DFT results

HP-Bi2O3 in P31c; r²SCAN (remark: signs depend on the cell's orientation); piezoelectric stress coefficient (e11): 0.52 C/m²; piezoelectric stress coefficient (e15): -0.95 C/m²; piezoelectric stress coefficient (e31): -0.82 C/m²; piezoelectric stress coefficient (e33): 1.44 C/m²
V2OF5 in P1; r2SCAN+U and HSE06 (remark: signs depend on the cell's orientation); piezoelectric stress coefficient (e31): -0.14 C/m²; piezoelectric stress coefficient (e32): -0.09 C/m²; piezoelectric stress coefficient (e33): -0.11 C/m²; piezoelectric stress coefficient (e34): -0.12 C/m²; piezoelectric stress coefficient (e35): 0.11 C/m²; piezoelectric stress coefficient (e36): 0.16 C/m²